Within MACE-MPA-0 (machine-learned potential), orthorhombic Bi4AuPdSb4 [No. 21] is found to have a volume per atom of 28.2 A^3/atom. Within PBEsol+U, Pb3Ti2SnO9 [P4/mmm] is found to have a conduction-band effective mass of 0.77 m_0. tetragonal Ga2Ni9Nb [No. 123] (under biaxial strain of +1% in the (001) plane) was studied in PBEsol, where its relative change in the (001) interplanar spacing equals -1.240 %. Within r²SCAN, L12 Pd3Fe [Pm-3m] is found to have a magnetic moment per atom of 1.11 μ_B/atom. Experiment gives Pd3Fe (Pm-3m) a saturation moment per atom of 1 μB (Cu3Au type, approximate value). Within LAK, ZrVSi2 [Pmc21] (on the lattice of ZrTiSi2) is found to have a calculated VBM–CBM gap of 0.00 eV. Within PBEsol, monoclinic NiPtCo2Si4 [No. 6] is found to have an E_f of -0.67 eV atom⁻¹. monoclinic Pd4GeSi [No. 12] was studied in PET-OMat-S (machine-learned potential) (remark: doubtful; without LO-TO splitting), where its highest optical phonon frequency at Γ equals 326 1/cm. cubic AlTlMg2 [No. 216] was studied in PBE (remark: without LO-TO splitting), where its highest optical phonon frequency at Γ equals 196 1/cm.